DFT results

Ru3CoNiAl5(1 1 0) surface (space group No. 99), 4.2 Å slab | r²SCAN (remark: doubtful: it includes the strain energy of another functional's geometry) | surface energy σ: 2.36 J/m^2
AuCuSn2(11-20) surface (space group No. 148), 11.0 Å slab | HSE12s (remark: doubtful: it includes the strain energy of another functional's geometry) | surface energy σ: 0.73 J/m^2
GaP (space group P42/mnm), (001) surface, 3.8 Å film | PBEsol | surface energy σ: 0.68 J/m^2; vs observed: GaP (F-43m): surface energy = 1.5 J/m² (single crystal, (110) face, indentation bend fracture)
IrPd3As8(0001) surface (space group No. 148), 3.5 Å slab | HSE06 (remark: doubtful: it includes the strain energy of another functional's geometry) | surface energy σ: 0.82 J/m^2
TiAlNb2C4(0 1 0) surface (space group No. 12), 7.7 Å slab | PET-OMat-S (machine-learned potential) | surface energy σ: 2.82 J/m^2
Ba2CuZn(10-10) surface (space group No. 194), 11.5 Å slab | HSE06 (remark: doubtful: it includes the strain energy of another functional's geometry) | surface energy σ: 0.53 J/m^2
FeN4(1 1 0) surface (space group No. 2), 3.6 Å slab | MACE-MPA-0 (machine-learned potential) | surface energy σ: -1.23 J/m^2
rock-salt PbPo(1 1 0) surface, 11.6 Å slab | PET-MAD-S 1.6 (machine-learned potential) | surface energy σ: 0.33 J/m^2
Mg7Zn2Al2(1 0 0) surface (space group No. 12), 10.6 Å slab | HSE06 (remark: doubtful: it includes the strain energy of another functional's geometry) | surface energy σ: 0.81 J/m^2
GdCu2Si2(1 0 0) surface (space group No. 139), 5.9 Å slab | r²SCAN (remark: doubtful: it includes the strain energy of another functional's geometry) | surface energy σ: 1.73 J/m^2
GdLa2O3(10-10) surface (space group No. 164), 9.2 Å slab | SevenNet-l3i5 (machine-learned potential) | surface energy σ: 0.61 J/m^2
Ta8W(1 0 0) surface (space group No. 139), 19.6 Å slab | r2SCAN+SOC | surface energy σ: 2.71 J/m^2
SrNiGa3(1 0 0) surface (space group No. 107), 8.5 Å slab | PBEsol | surface energy σ: 1.04 J/m^2
LiTiTe2(10-10) surface (space group No. 164), 10.1 Å slab | BEEF-vdW (remark: doubtful: it includes the strain energy of another functional's geometry) | surface energy σ: 0.42 J/m^2
Nb2Ni7 (space group C2/m), (001) surface, 5.9 Å film | PBEsol | surface energy σ: 2.74 J/m^2
Li2CdTl(1 1 0) surface (space group No. 216), 7.1 Å slab | r2SCAN+D4 (remark: doubtful: it includes the strain energy of another functional's geometry) | surface energy σ: 0.75 J/m^2
Hf5In(10-10) surface (space group No. 189), 4.7 Å slab | HSE06 (remark: doubtful: it includes the strain energy of another functional's geometry) | surface energy σ: 2.20 J/m^2
RuPt(11-20) surface (space group No. 187), 4.1 Å slab | r²SCAN | surface energy σ: 2.47 J/m^2
Co3Cu2(10-11) surface (space group No. 166), 8.5 Å slab | optB88-vdW (remark: doubtful: it includes the strain energy of another functional's geometry) | surface energy σ: 2.45 J/m^2
Mg2RhSi(10-10) surface (space group No. 194), 7.2 Å slab | HSE06 (remark: doubtful: it includes the strain energy of another functional's geometry) | surface energy σ: 1.69 J/m^2
TaWCo4 (space group P-3m1), (10-10) surface, 8.1 Å film | EAM (force field) | surface energy σ: 2.46 J/m^2
MgZrRh (space group Pnma), (001) surface, 4.1 Å film | LDA (remark: doubtful: it includes the strain energy of another functional's geometry) | surface energy σ: 2.03 J/m^2
LaCo2(11-20) surface (space group No. 191), 3.9 Å slab | r²SCAN | surface energy σ: 1.44 J/m^2
Zr2N2O (space group I4/mmm), (100) surface, 6.0 Å film | PBEsol | surface energy σ: 1.15 J/m^2
Pt4Pd3Sb(1 0 0) surface (space group No. 139), 7.9 Å slab | PBEsol | surface energy σ: 1.77 J/m^2
BaMgBiF(1 0 0) surface (space group No. 129), 9.3 Å slab | PBEsol | surface energy σ: 0.60 J/m^2
Ti4CoZn3(1 1 0) surface (space group No. 123), 6.4 Å slab | PBEsol | surface energy σ: 2.00 J/m^2
MnCoGe(10-10) surface (space group No. 189), 10.5 Å slab | PBEsol | surface energy σ: 2.24 J/m^2
CaNiSi3(1 0 0) surface (space group No. 107), 8.1 Å slab | r²SCAN | surface energy σ: 1.04 J/m^2
Ru3Ir (space group Pmmn), (100) surface, 8.5 Å film | PBEsol | surface energy σ: 3.02 J/m^2
CoNi2Se4 (space group C2/m), (010) surface, 7.2 Å film | MACE-MPA-0 (machine-learned potential) | surface energy σ: 0.51 J/m^2
Zr2Zn2GaAl(11-20) surface (space group No. 187), 8.5 Å slab | PET-MAD-S 1.6 (machine-learned potential) | surface energy σ: 1.73 J/m^2